Simulation summary

compound & case & theory & remark & result \\
\hline
otherwise H-covered Ge(001)-2×1 & reaction GeCl4(g) → GeCl3* + Cl* (dissociative adsorption) at the two atoms of one dimer (bare Ge and bare Ge), 2.56 nm² cell & r2SCAN+rVV10 & not checked against measurements & adsorption energy before reaction (negative if bound) -0.45 eV; E(product) − E(separated reactants) -2.53 eV \\
amorphous SiO$_{2}$ with 4.1×10¹⁴ F atoms/cm² & ligand transfer F* + SiHCl(CH3)2 → H* + SiFCl(CH3)2, which hands H to a top Si atom (originally bonded to 3 O and 1 F), surface area of 1.45 nm² per cell & r2SCAN+rVV10 & not checked against measurements; one patch of a glass that a learned potential made; the surface is metastable, as it has a lower form & adsorption energy before reaction (negative if bound) -0.50 eV; energy of reaction between the separated reactants and the separated products -0.01 eV; energy of reaction from the isolated reactants to the adsorbed products, without desorption -0.45 eV; product desorption energy 0.43 eV \\
(111)-oriented silicon in which every top surface atom carries one Br atom & etch step (*Si)3SiBr + NH3(g) → (*Si)3Si(NH2) + HBr(g) (NH3 replacing Br), simulation cell of 1.15 nm² & RPBE//r2SCAN+rVV10 & not checked against measurements & reactant adsorption energy (negative if bound) 0.03 eV; net energy change from isolated reactants to isolated products 0.28 eV; ΔE$_{rxn}$ from isolated reactants to adsorbed products (before desorption) 0.31 eV; desorption energy of the gas-phase product -0.03 eV \\
β-Si$_{3}$N$_{4}$(0001) with a mixed termination of 6.0 NH and 6.0 F per nm² & etch step (*N)2(*NH)SiF + FNO(g) → (*N)2SiF2 + *NH(NO) (FNO breaking the Si-N back bond (to *NH)), simulation cell of 1.50 nm² & HSE06-D3(BJ)//r2SCAN+rVV10 with a CCSD(T) cluster correction & not checked against measurements & reactant adsorption energy (negative if bound) -0.28 eV; energy change on forming the product from the separated reactants 0.80 eV \\
fluorinated α-Al$_{2}$O$_{3}$(0001) with 10.2 F/nm² & ligand transfer F* + BCl3 → Cl* + BFCl2, which hands Cl to a top Al atom (originally bonded to 2 O and 2 F), surface area of 1.37 nm² per cell & ωB97M-V//r2SCAN+rVV10 & not checked against measurements; the starting site has a lower form & adsorption energy before reaction (negative if bound) -0.52 eV; energy of reaction between the separated reactants and the separated products -0.44 eV; energy of reaction from the isolated reactants to the adsorbed products, without desorption -0.81 eV; product desorption energy 0.36 eV \\